{"compound": "TlAuZrSe₃", "space_group": "P2₁/m", "method": "r2SCAN+rVV10", "cell volume per atom [Å³/atom]": 25}
{"compound": "MgCd2S3", "space_group": "Imm2", "method": "HSE06", "theoretical direct band gap [eV]": 2.78, "theoretical E_g (with SOC) [eV]": 2.77}
{"compound": "Mg₄Pt₃Ag", "space_group": "R3̄m", "method": "r2SCAN", "unscreened plasma frequency [eV]": 6.70, "RMS Fermi velocity [×10⁵ m/s]": 9.52, "electrical resistivity times electron MFP [×10⁻¹⁶ Ω m²]": 10.7, "minimum plasma energy ħω_p [eV]": 6.63, "Drude plasma energy (maximum over directions) [eV]": 6.74, "ρ_0λ along the best axis [×10⁻¹⁶ Ω m²]": 10.6}
{"compound": "Ba₂AgAu₇", "space_group": "P4̄m2", "method": "r2SCAN", "density of states at the Fermi energy [per eV per atom]": 0.23}
{"compound": "C₁₂H₁₂N₂O₃", "space_group": "P1̄", "method": "r2SCAN+rVV10 shifted to the HSE06 gap", "refractive index in the long-wavelength limit": 1.84, "electronic dielectric constant": 3.40, "index of refraction at 589 nm": 1.93, "optical birefringence (λ → ∞)": 0.483, "589 nm birefringence": 0.604, "E_onset (direct absorption, α = 1/μm) [eV]": 2.66}
{"compound": "type IV KGdP₄O₁₂", "method": "r2SCAN", "E_form [eV/atom]": -2.7}
{"compound": "Ra3Ti2O7", "space_group": "I4/mmm", "method": "r2SCAN", "theoretical direct band gap [eV]": 2.21, "theoretical E_g (with SOC) [eV]": 2.05}
{"compound": "Mg₂NiPt", "space_group": "Fm3̄m", "method": "r2SCAN", "shortest Mg–Ni bond length [Å]": 2.67, "shortest Mg–Pt bond length [Å]": 2.67}